{"formula": "KTmS2", "sg": "R-3m", "xc": "PBEsol", "formation energy from the elements [eV per atom]": -1.73}
{"formula": "In2AlBSb4", "sg": "Cm", "xc": "PET-OMAD-S (machine-learned potential)", "Voigt–Reuss–Hill shear modulus [GPa]": 23.20, "E_VRH [GPa]": 60.48, "isotropic Poisson ratio (VRH)": 0.303, "HV (empirical estimate) [GPa]": 3.503, "longitudinal wave speed cL in a polycrystal [km s⁻¹]": 3.863, "vt (polycrystal) [km s⁻¹]": 2.053}
{"formula": "PdNi2InSb", "sg": "P3m1", "case": "In_Pd^0, 30-atom cell", "xc": "optPBE-vdW", "density of electronic states g(E) within roughly 0.4 eV on either side of the Fermi level [states/eV per atom]": 0.496}
{"formula": "BaAl2Se2Te2", "sg": "Cccm", "case": "V_Se^0, 28-atom cell, from the pure elements", "xc": "BLYP", "remark": "doubtful: it includes the strain energy of another functional's geometry", "ΔEf [eV]": 2.93}
{"formula": "IrPdGe2", "sg": "Pmn21", "xc": "r2SCAN", "lattice constant a [Å]": 3.637, "lattice parameter b [Å]": 5.569, "cell parameter along the c axis [Å]": 6.233, "ρ_calc [g/cm^3]": 11.68, "⟨dNN⟩ [Å]": 2.463, "average distance between Ir and its 10 nearest neighbours [Å]": 2.713}
{"formula": "SrCaSn", "case": "(110) film, about 11 Å thick, with Mg for the outermost Ca", "xc": "r2SCAN", "ionization potential [eV]": 3.48}
{"formula": "Ga2GeS", "sg": "I-42d", "case": "(1 1 0) surface, 11.9 Å film", "xc": "OFR2", "ionization potential [eV]": 4.92}
{"formula": "orthorhombic perovskite ScVO3", "xc": "HSE06", "calculated band gap Eg [eV]": 2.42}
{"formula": "HfPtNiZn", "sg": "I-4m2", "case": "Sc_Hf, 1 in 8", "xc": "SevenNet-0 (machine-learned potential)", "substitutional energy [eV]": -0.29}
{"formula": "TiIrAl2", "sg": "I-4m2", "case": "(1 0 0) surface, 7.8 Å film", "xc": "r2SCAN+SOC", "remark": "doubtful: it includes the strain energy of another functional's geometry", "γ_surf [J m-2]": 1.92}
{"formula": "BaSiSe3", "sg": "C2/m", "case": "(001) surface, 21.3 Å film", "xc": "HSEsol", "E_vac − E_CBM [eV]": 2.42}
{"formula": "PbZnTe2", "sg": "P3m1", "case": "two-dimensional structure, 1 layer", "xc": "TASK", "remark": "doubtful", "E_vac − E_CBM [eV]": 3.59}
{"formula": "Sn2SSe2Te", "sg": "Imm2", "case": "(1 1 0) surface, 10.9 Å film", "xc": "N12", "WF [eV]": 4.58}
{"formula": "Ti3Co2Al", "sg": "P4/mmm", "xc": "EAM (force field)", "remark": "without LO-TO splitting", "highest phonon wavenumber at q = 0 (without LO–TO splitting) [1/cm]": 297}
{"formula": "ordered ZnS0.75Se0.25", "sg": "Pmc21", "case": "Ga_Zn (site 2 of 4), 1 in 16", "xc": "vdW-DF2", "remark": "doubtful: it includes the strain energy of another functional's geometry", "substitutional energy [eV]": 1.31}
{"formula": "La4AgGa", "sg": "P4/mcc", "case": "V_La^0, 24-atom cell", "xc": "r2SCAN", "density of electronic states g(E) within roughly 0.4 eV on either side of the Fermi level [states/eV per atom]": 1.139}